First-principles data

Crystal; Symmetry; System; Functional; Result
Al7Ir2Ni3Pt2; P4/mmm; -; r2SCAN+rVV10; density of states N(E) averaged over approximately E_F ± 0.4 eV 0.315 states/eV per atom
BiIn2IrO8; Cmmm; +1.6% (001) biaxial strain; PBEsol+SOC; "density of states N(E) averaged over approximately E_F ± 0.4 eV 0.282 states/eV per atom; largest local spin magnetic moment μ_spin 0.590 Bohr magnetons; maximum on-site orbital magnetic moment (absolute value) 0.012 Bohr magnetons"
Hf6CuAuAl4; I4/mmm; -; r2SCAN; density of states N(E) averaged over approximately E_F ± 0.4 eV 0.658 states/eV per atom
AlCo2GaTa8; P422; -; HISS; density of states N(E) averaged over approximately E_F ± 0.4 eV 0.507 states/eV per atom